DFT results

According to PBEsol ΔSCF on r²SCAN+rVV10 geometries, a Cl atom (in Cl2Mo; bonded to Mo, and to Ru of the surface; one of 2 alike) of the adsorbed product of the step MoCl3* → MoCl2* + Cl* (earlier: MoCl5 dissociates at its bond to Cl, then the fragment gives Cl to the face) on bare (0001)-oriented ruthenium surface (coverage = 0.99/nm2) (remark: its lab check passed, but had no case like this; the product may have lower forms) has a binding energy of the Cl 2p3/2 photoemission line (zero at the Fermi level, calibrated using one measured line) of 198.78 eV.